Simulation summary

Task: estimate the DFT-r2SCAN result for tetragonal Al₂Au₂Eu [P4/nmm].
Answer: n(Al 3p) per atom summed over filled states 2.3 and aluminum 3p band centre (filled states only, Fermi level at zero) -3.12 eV

Task: estimate the DFT-r2SCAN result for Na2Ca3PaS6 [C2/m].
Answer: n(Pa 6d) per atom summed over filled states 2.4, n(Pa 5f) per atom summed over filled states 1.8, mean energy of the filled protactinium 5f states measured from the valence band edge -1.25 eV, n(S 3p) per atom summed over filled states 5.1 and mean energy of the filled sulfur 3p states measured from the valence band edge -3.35 eV

Task: estimate the r2SCAN+rVV10 result for orthorhombic As₂Cs₂LuNa [Ibam].
Answer: n(Cs 5p) per atom summed over filled states 5.9, mean energy of the filled cesium 5p states measured from the valence band edge -9.49 eV, n(Lu 5d) per atom summed over filled states 2.0, n(Lu 4f) per atom summed over filled states 14, mean energy of the filled lutetium 4f states measured from the valence band edge -4.29 eV and n(As 4s) per atom summed over filled states 1.6

Q: What does DFT-r2SCAN give for triclinic BaNiS₃Sc [P1̄]?
A: The n(Ba 5p) per atom summed over filled states is 6.0, the mean energy of the filled barium 5p states measured from the valence band edge is -13.37 eV, the n(Ni 3d) per atom summed over filled states is 8.7, the mean energy of the filled nickel 3d states measured from the valence band edge is -1.93 eV, the n(Sc 3d) per atom summed over filled states is 1.7 and the n(S 3p) per atom summed over filled states is 5.0.

Task: estimate the DFT-r2SCAN result for MgAu2Sn [Cmcm].
Answer: n(Au 5d) per atom summed over filled states 9.7, gold 5d band centre (filled states only, Fermi level at zero) -5.08 eV, n(Sn 5s) per atom summed over filled states 1.8, tin 5s band centre (filled states only, Fermi level at zero) -7.05 eV, n(Sn 5p) per atom summed over filled states 2.8 and tin 5p band centre (filled states only, Fermi level at zero) -3.61 eV

Task: estimate the DFT-r2SCAN result for monoclinic As₄Fe₄Ti₃ [Pm].
Answer: n(Ti 3d) per atom summed over filled states 3.0, titanium 3d band centre (filled states only, Fermi level at zero) -2.29 eV, n(Fe 3d) per atom summed over filled states 6.8, iron 3d band centre (filled states only, Fermi level at zero) -2.87 eV, n(As 4s) per atom summed over filled states 1.6 and arsenic 4s band centre (filled states only, Fermi level at zero) -12.27 eV

Task: estimate the r2SCAN+U result for monoclinic BaMn₈O₁₆ [P2/c].
Answer: n(Ba 5p) per atom summed over filled states 5.9, mean energy of the filled barium 5p states measured from the valence band edge -12.02 eV, n(Mn 3d) per atom summed over filled states 4.8, mean energy of the filled manganese 3d states measured from the valence band edge -4.96 eV, n(O 2p) per atom summed over filled states 5.0 and mean energy of the filled oxygen 2p states measured from the valence band edge -4.24 eV

Task: estimate the DFT-r2SCAN result for CrMnPtZn [F-43m].
Answer: n(Zn 3d) per atom summed over filled states 10 and zinc 3d band centre (filled states only, Fermi level at zero) -7.60 eV

Task: estimate the r2SCAN+rVV10 result for monoclinic AgSTe₂ [Cm].
Answer: n(Ag 4d) per atom summed over filled states 9.7, silver 4d band centre (filled states only, Fermi level at zero) -4.37 eV, n(Te 5s) per atom summed over filled states 1.9, tellurium 5s band centre (filled states only, Fermi level at zero) -11.34 eV, n(Te 5p) per atom summed over filled states 4.0 and tellurium 5p band centre (filled states only, Fermi level at zero) -3.21 eV

Task: estimate the DFT-r2SCAN result for monoclinic Hf₂Mg₃N₆Zr [C2/m].
Answer: n(Hf 5d) per atom summed over filled states 2.1, mean energy of the filled hafnium 5d states measured from the valence band edge -3.27 eV, n(Zr 4d) per atom summed over filled states 2.1, mean energy of the filled zirconium 4d states measured from the valence band edge -3.25 eV, n(N 2p) per atom summed over filled states 4.5 and mean energy of the filled nitrogen 2p states measured from the valence band edge -2.47 eV

Q: What does r2SCAN+rVV10 give for triclinic C₆H₁₆N₆NiS₂ [P1̄]?
A: The n(H 1s) per atom summed over filled states is 0.6, the mean energy of the filled hydrogen 1s states measured from the valence band edge is -6.41 eV, the n(S 3p) per atom summed over filled states is 4.4 and the mean energy of the filled sulfur 3p states measured from the valence band edge is -2.95 eV.

Q: What does r2SCAN+rVV10 give for orthorhombic C₁₇H₁₄O₃ [Cmc2₁]?
A: The n(C 2p) per atom summed over filled states is 2.7, the mean energy of the filled carbon 2p states measured from the valence band edge is -4.89 eV, the n(H 1s) per atom summed over filled states is 0.7, the mean energy of the filled hydrogen 1s states measured from the valence band edge is -5.29 eV, the n(O 2p) per atom summed over filled states is 4.5 and the mean energy of the filled oxygen 2p states measured from the valence band edge is -3.81 eV.

Task: estimate the DFT-r2SCAN result for Fe2Rh3Cu [P4/mmm].
Answer: n(Fe 3d) per atom summed over filled states 6.4, iron 3d band centre (filled states only, Fermi level at zero) -3.61 eV, n(Rh 4d) per atom summed over filled states 8.4, rhodium 4d band centre (filled states only, Fermi level at zero) -2.61 eV, n(Cu 3d) per atom summed over filled states 9.7 and copper 3d band centre (filled states only, Fermi level at zero) -2.33 eV

Task: estimate the r2SCAN+rVV10 result for C12H24Al2F12N24Zn3 [R-3].
Answer: n(N 2p) per atom summed over filled states 3.8, mean energy of the filled nitrogen 2p states measured from the valence band edge -5.37 eV, n(H 1s) per atom summed over filled states 0.5, mean energy of the filled hydrogen 1s states measured from the valence band edge -7.91 eV, n(F 2p) per atom summed over filled states 5.7 and mean energy of the filled fluorine 2p states measured from the valence band edge -3.63 eV

Q: What does r2SCAN+rVV10 give for triclinic C₇H₈Cl₃N₄ORe [P1̄]?
A: The n(N 2p) per atom summed over filled states is 3.1, the mean energy of the filled nitrogen 2p states measured from the valence band edge is -6.55 eV, the n(H 1s) per atom summed over filled states is 0.7, the mean energy of the filled hydrogen 1s states measured from the valence band edge is -7.28 eV, the n(Cl 3p) per atom summed over filled states is 5.5 and the mean energy of the filled chlorine 3p states measured from the valence band edge is -2.67 eV.

Task: estimate the r2SCAN+rVV10 result for cubic Bi₄Ca₁₂N₃Se [Im3̄m].
Answer: n(Bi 6s) per atom summed over filled states 1.8, bismuth 6s band centre (filled states only, Fermi level at zero) -11.70 eV, n(Bi 6p) per atom summed over filled states 4.9, bismuth 6p band centre (filled states only, Fermi level at zero) -3.19 eV, n(N 2p) per atom summed over filled states 4.9 and nitrogen 2p band centre (filled states only, Fermi level at zero) -3.40 eV